{"formula": "tetragonal ordered HgSe0.2Te0.8", "sg": "I-4", "xc": "DFT-LDA", "V/N [A^3/atom]": 31.5}
{"formula": "monoclinic ZrSnS3Se", "sg": "Cm", "case": "isolated sheet, 1L", "xc": "rev-vdW-DF2", "density of states N(E) averaged over approximately EF ± 0.2 eV [states/eV per atom]": 0.177}
{"formula": "Pt3Ag7", "sg": "Pmm2", "xc": "EAM (force field)", "remark": "without LO-TO splitting", "highest phonon wavenumber at q = 0 (without LO–TO splitting) [1/cm]": 186}
{"formula": "Sn3As2S6", "sg": "P-3", "case": "(10-11) surface, 13.2 Å film", "xc": "GGA-PBEsol", "surface formation energy [J/m²]": 0.07}
{"formula": "tetragonal ordered Sc0.5In0.25Al0.25N (110)", "sg": "P4/mmm", "case": "thickness t = 8.9 Å", "xc": "HSE", "calculated lowest direct bandgap [eV]": 1.496}
{"formula": "Fe3Co2Pd", "sg": "P4/mmm", "case": "(110) surface, 3.8 Å film", "xc": "PBEsol+DMFT", "largest persistent d-electron local moment in the paramagnet [μB]": 2.759, "maximum short-time (τ = 0) d-shell moment [μB]": 2.899}
{"formula": "tetragonal mercury gallium aluminum telluride HgGaAlTe4", "sg": "I-4", "case": "Si_Al, substituted fraction x = 1/5", "xc": "r²SCAN", "unit cell dimension a [Å]": 6.265, "unit cell dimension c [Å]": 11.79, "average distance from the impurity site to the 4 nearest atoms [Å]": 2.600, "relative change in volume per atom [%]": 0.510}
{"formula": "tetragonal BaWO4", "case": "Ce_Ba, substituted fraction x = 1/4", "xc": "GGA-PBEsol", "total spin magnetic moment of the cell [μB]": 2, "largest atomic spin magnetic moment [μB]": 1.073}